Simulation summary

| Crystal | System | Functional | Remark | Result |
|---|---|---|---|---|
| a free-standing (112) film of 8 cation layers cut from tetragonal (P42/nmc) Hf0.5Zr0.5O2 | indexed on a 3.6 × 3.6 × 5.2 Å cell, Hf and Zr in alternate planes, with 5 H2O taken up on each face per 37 Å² cell | PBEsol on r2SCAN+rVV10 geometries | the same calculation in r2SCAN+rVV10 missed its lab check; it may have no barrier to the lower form; rough, as the bare film leaves this phase; only metastable | energy change from the bare film (per H2O taken up, negative if favorable) -1.049 eV |
| a free-standing (010) film of 6 cation layers cut from polar orthorhombic (Pca21) ZrO2 | polar axis c, with 1 × (O replaced by 2 F) on each face per 27 Å² cell | one-shot HSE06 on r2SCAN+rVV10 orbitals and geometries | not checked against measurements; the bare film is only metastable | energy change from the bare film (per O replaced by 2 F, taking up HF and giving off H2O, negative if favorable) -2.426 eV; change in ionisation energy from the bare film (from the bulk band edge, mean of both faces) 1.21 eV |
| polar o-phase (Pca21) HfO2 (011) film with 8 layers of metal ions and vacuum on both sides | polar c axis, 1 O adsorbed as peroxide per 37 Å² cell on each surface | LDA on r2SCAN+rVV10 geometries | not checked against measurements; includes the effect of the field from its faces' net charge; the bare film is only metastable; it may have no barrier to the lower form; only metastable | energy change from the bare film (per O added as a peroxide, taking up O2, negative if favorable) -0.313 eV |